Calculated properties

baddeleyite-type hafnium oxide, La(Hf)-Va(O) associate, charge state -1, at the O site coordinated by 3 Hf at 2.04–2.14 Å by r²SCAN (remark: such values missed their lab check, which had only other elements; the frozen core may make Hf's shifts 10 to 20% too large) => initial-state Hf 4f binding-energy shift from the perfect crystal (one atom 2.6 Å from the defect's centre) -0.69 eV, initial-state Hf 4f binding-energy shift from the perfect crystal (one atom 2.8 Å from the defect's centre) -0.38 eV, initial-state Hf 4f binding-energy shift from the perfect crystal (one atom 4.0 Å from the defect's centre) -0.29 eV
hafnon (hafnium silicate), P(Si) center, charge state -1 by r²SCAN (remark: such values missed their lab check, which had only other elements) => initial-state Hf 4f binding-energy shift from the perfect crystal (one atom 2.9 Å from the defect's centre) -0.18 eV, initial-state Hf 4f binding-energy shift from the perfect crystal (one atom 3.2 Å from the defect's centre) -0.80 eV, initial-state Hf 4f binding-energy shift from the perfect crystal (one atom 3.4 Å from the defect's centre) -0.21 eV, initial-state Hf 4f binding-energy shift from the perfect crystal (one atom 4.1 Å from the defect's centre) -0.99 eV